DFT results

Task: estimate the DD-RSH-CAM result for substitutional Ni on the Al site in luzonite-type Ga3AlAs4 (ordered phase of the alloy) (remark: may be too deep; less sure for a partly filled d or f shell; this method missed its lab check).
Answer: acceptor ionization energy (0/-) 0.05 eV and acceptor level (0/-) below Ec 1.84 eV

Q: What does DD-RSH-CAM give for a Fe interstitial defect in rhombohedral BaTiO3 (remark: a lower state may be missing; less sure for a partly filled d or f shell; this method missed its lab check)?
A: The transition level (4+/3+) above Ev is 0.97 eV and the transition level (4+/3+) below Ec is 4.22 eV.